transition-state theory on HSE06-D3(BJ)//r2SCAN+rVV10 run on amorphous HfO₂ surface with 6.7 F atoms per nm², reaction Ru(dmbd)(CO)3 → Ru(dmbd)(CO)2* + CO (Ru(dmbd)(CO)3 = tricarbonyl(2,3-dimethylbutadiene)ruthenium), 1.19 nm² cell, gas at 10 Pa (remark: r2SCAN+rVV10 missed its lab check on sticking probabilities; one patch of a glass that a learned potential made; the slab has a lower form) finished: Arrhenius E_a of the reaction from the adsorbed state at 250 °C = 1.37 eV, decadic logarithm of the rate coefficient in s⁻¹ for reaction out of the adsorbed state at 250 °C = 0.0, log10 of the reverse rate constant in s⁻¹ at 250 °C = 8.8, log10 γ (γ = reaction probability per collision) at 250 °C = -7.9
transition-state theory on r2SCAN+rVV10 run on clean Cu(110), reaction MoCl5 → MoCl4* + Cl*, 1.08 nm² cell, gas at 10 Pa (remark: this method missed its lab check on sticking probabilities; the saddle may be that of another motion) finished: Arrhenius E_a of the reaction from the adsorbed state at 250 °C = 0.29 eV, log₁₀ of the Arrhenius prefactor for the surface reaction starting from the adsorbed state, in s⁻¹, at 250 °C = 12.7, decadic logarithm of the rate coefficient in s⁻¹ for reaction out of the adsorbed state at 250 °C = 9.9, log10 of the reverse rate constant in s⁻¹ at 250 °C = 2.4, log10 γ (γ = reaction probability per collision) at 250 °C = 0.0
transition-state theory on r2SCAN+rVV10 run on clean (100)-oriented TiN surface, reaction [C6H6N]* + TiI4 → I* + [C6H6N]TiI3* at a full inhibitor layer of aniline (bound by aniline → C6H6N* + ½ H2; 4.5 per nm²), 1.78 nm² cell, gas at 10 Pa (remark: not checked against measurements; a higher saddle may lie on the way; from a constrained structure, not a true saddle; with estimated vibrations) finished: Arrhenius E_a of the reaction from the adsorbed state at 400 °C = 2.14 eV, log₁₀ of the Arrhenius prefactor for the surface reaction starting from the adsorbed state, in s⁻¹, at 400 °C = 12.3, decadic logarithm of the rate coefficient in s⁻¹ for reaction out of the adsorbed state at 400 °C = -3.7, log10 of forward reaction events per site per second at 400 °C, disregarding the reverse reaction = -14.3
transition-state theory on ωB97M-V//r2SCAN+rVV10 run on bare amorphous Al2O3, reaction Ru(tmm)(CO)3 → Ru(tmm)(CO)2* + CO (Ru(tmm)(CO)3 = tricarbonyl(trimethylenemethane)ruthenium) at a full inhibitor layer of (dimethylamino)trimethylsilane (bound by SiMe3(NMe2) → SiC4H12N* + CH3*; 0.9 per nm²), 1.11 nm² cell, gas at 10 Pa (remark: not checked against measurements; an unconfirmed saddle; one patch of a glass that a learned potential made; with estimated vibrations) finished: Arrhenius E_a of the reaction from the adsorbed state at 250 °C = 1.41 eV, decadic logarithm of the rate coefficient in s⁻¹ for reaction out of the adsorbed state at 250 °C = -0.7, log10 of the reverse rate constant in s⁻¹ at 250 °C = 9.4, log10 γ (γ = reaction probability per collision) at 250 °C = -10.1
transition-state theory on optB88-vdW//r2SCAN+rVV10 run on bare W(110), reaction C6H5S* + H2O → PhSH + OH* at a full inhibitor layer of benzenethiol (bound by PhSH → C6H5S* + ½ H2; 2.0 per nm²), 1.48 nm² cell, gas at 10 Pa (remark: r2SCAN+rVV10 missed its lab check on layers' densities and losses) finished: Arrhenius E_a of the reaction from the adsorbed state at 250 °C = 0.79 eV, decadic logarithm of the rate coefficient in s⁻¹ for reaction out of the adsorbed state at 250 °C = 3.7, log10 of the reverse rate constant in s⁻¹ at 250 °C = 11.7, activation energy from the local Arrhenius slope for gaseous product desorption at 250 °C = 2.55 eV, log10(k_des/s⁻¹) of the gaseous product at 250 °C = -4.7, log10 γ (γ = reaction probability per collision) at 250 °C = -25.2
transition-state theory on r2SCAN+rVV10 run on methylated a-SiO₂ (SiOCH model) with 2.8 Si-CH₃ and 1.4 OH per nm², reaction OH* + PhPO3H2 → C6H6O3P* + H2O (PhPO3H2 = phenylphosphonic acid), 1.45 nm² cell, gas at 10 Pa (remark: this method missed its lab check on sticking probabilities; a higher saddle may lie on the way; one patch of a glass that a learned potential made; the slab may have a lower form) finished: Arrhenius E_a of the reaction from the adsorbed state at 250 °C = 0.96 eV, log₁₀ of the Arrhenius prefactor for the surface reaction starting from the adsorbed state, in s⁻¹, at 250 °C = 12.4, decadic logarithm of the rate coefficient in s⁻¹ for reaction out of the adsorbed state at 250 °C = 3.1, log10 of the reverse rate constant in s⁻¹ at 250 °C = 7.5, log10 γ (γ = reaction probability per collision) at 250 °C = -3.3
transition-state theory on r2SCAN+rVV10 run on bare Ru(0001), reaction C8H10N* + H2 → PhNMe2 + H* at a full inhibitor layer of N,N-dimethylaniline (bound by PhNMe2 → C8H10N* + ½ H2; 1.9 per nm²), 1.57 nm² cell, gas at 10 Pa (remark: this method missed its lab check on layers' densities and losses; a lower path may exist; the saddle may be that of another motion) finished: Arrhenius E_a of the reaction from the adsorbed state at 250 °C = 0.52 eV, log₁₀ of the Arrhenius prefactor for the surface reaction starting from the adsorbed state, in s⁻¹, at 250 °C = 11.9, decadic logarithm of the rate coefficient in s⁻¹ for reaction out of the adsorbed state at 250 °C = 7.0, log10 of the reverse rate constant in s⁻¹ at 250 °C = 2.4, log10 γ (γ = reaction probability per collision) at 250 °C = -12.8
transition-state theory on ωB97M-V//r2SCAN+rVV10 run on Si0.5Ge0.5(100)-(2×1), with one H on each dimer atom, reaction Ge-H* + Hf(NEtMe)4 → Ge-Hf(NEtMe)3* + HNEtMe (Hf(NEtMe)4 = tetrakis(ethylmethylamido)hafnium), 1.22 nm² cell, gas at 10 Pa (remark: r2SCAN+rVV10 missed its lab check on sticking probabilities; crowded by its periodic images; one random arrangement of the alloy) finished: Arrhenius E_a of the reaction from the adsorbed state at 250 °C = 0.57 eV, decadic logarithm of the rate coefficient in s⁻¹ for reaction out of the adsorbed state at 250 °C = 7.5, log10 of the reverse rate constant in s⁻¹ at 250 °C = 9.7, log10 γ (γ = reaction probability per collision) at 250 °C = -3.1
transition-state theory on r2SCAN+rVV10 run on disordered RuO2 layer on Ru(0001), with 3.8 OH per nm² (a model of ruthenium's native oxide), reaction [C4H9O3P]H* + Ru(EtCp)2 → [C4H9O3P]Ru(EtCp)* + EtCpH (Ru(EtCp)2 = bis(ethylcyclopentadienyl)ruthenium) at a full inhibitor layer of butylphosphonic acid (bound by BuPO3H2 + OH* → PC4H10O3* + H2O; 3.8 per nm²), less one molecule per cell,, 1.57 nm² cell, gas at 10 Pa (remark: not checked against measurements; from a constrained structure, not a true saddle; one patch of a glass that a learned potential made; the reference layer relaxed to a lower form; with estimated vibrations) finished: Arrhenius E_a of the reaction from the adsorbed state at 250 °C = 2.17 eV, log₁₀ of the Arrhenius prefactor for the surface reaction starting from the adsorbed state, in s⁻¹, at 250 °C = 13.5, decadic logarithm of the rate coefficient in s⁻¹ for reaction out of the adsorbed state at 250 °C = -7.4, log10 of the reverse rate constant in s⁻¹ at 250 °C = 3.2
transition-state theory on HSE06-D3(BJ)//r2SCAN+rVV10 run on amorphous WO₃ with an OH density of 4.1 nm⁻², as a model of native W oxide, reaction Ru(PhEt)(Et-chd) → Ru(PhEt)* + Et-chd (Ru(PhEt)(Et-chd) = (1-ethyl-1,4-cyclohexadiene)(ethylbenzene)ruthenium), 1.46 nm² cell, gas at 10 Pa (remark: r2SCAN+rVV10 missed its lab check on sticking probabilities; a lower path may exist; an electron probably moves on adsorption; an upper limit; crowded by its periodic images; from a constrained structure, not a true saddle; its electronic state is in doubt; one patch of a glass that a learned potential made; the adsorbed molecule is an ion; with estimated vibrations) finished: Arrhenius E_a of the reaction from the adsorbed state at 250 °C = 1.22 eV, decadic logarithm of the rate coefficient in s⁻¹ for reaction out of the adsorbed state at 250 °C = 0.6
transition-state theory on optB88-vdW//r2SCAN+rVV10 run on OH-terminated a-MoO₃ (4.1 OH/nm²) as a model for molybdenum native oxide, reaction [C4H10O3P]* + Ru(tmm)(CO)3 → [C4H10O3P]Ru(tmm)(CO)2* + CO (Ru(tmm)(CO)3 = tricarbonyl(trimethylenemethane)ruthenium) at a full inhibitor layer of butylphosphonic acid (bound by BuPO3H2 + OH* → PC4H10O3* + H2O; 3.4 per nm²), less one molecule per cell,, 1.46 nm² cell, gas at 10 Pa (remark: not checked against measurements; a structure isn't fully relaxed; from a constrained structure, not a true saddle; its electronic state is in doubt; may be too low, as electrons probably enter the slab's coarsely sampled conduction band; one patch of a glass that a learned potential made; the reference layer relaxed to a lower form; with estimated vibrations) finished: Arrhenius E_a of the reaction from the adsorbed state at 250 °C = 1.85 eV, decadic logarithm of the rate coefficient in s⁻¹ for reaction out of the adsorbed state at 250 °C = -4.6, log10 of the reverse rate constant in s⁻¹ at 250 °C = 6.5, log10 γ (γ = reaction probability per collision) at 250 °C = -14.8
transition-state theory on r2SCAN+rVV10 run on native oxide of Co metal (wurtzite CoO(0001) model, 5.7 bridging OH groups per nm²), reaction Ru(tmm)(CO)3 → C7H5O3Ru* + H* (by C-H scission; Ru(tmm)(CO)3 = tricarbonyl(trimethylenemethane)ruthenium) at a full inhibitor layer of ethanol (bound by EtOH + OH* → C2H5O* + H2O; 5.7 per nm²), 1.40 nm² cell, gas at 10 Pa (remark: not checked against measurements; an unconfirmed saddle; the inhibitors move aside, over an unknown barrier; with estimated vibrations) finished: Arrhenius E_a of the reaction from the adsorbed state at 250 °C = 2.74 eV, log₁₀ of the Arrhenius prefactor for the surface reaction starting from the adsorbed state, in s⁻¹, at 250 °C = 12.9, decadic logarithm of the rate coefficient in s⁻¹ for reaction out of the adsorbed state at 250 °C = -13.4, log10 of forward reaction events per site per second at 250 °C, disregarding the reverse reaction = -24.4